{"compound": "tungsten molybdenum sulfide WMoS₄", "space_group": "P6̄m2, No. 187", "system": "-1% [112̄0] uniaxial strain", "method": "PET-OMAD-S+D3(BJ) (machine-learned potential)", "lowest Γ-point phonon frequency excluding acoustic modes (imaginary reported as negative) [cm-1]": 36.49}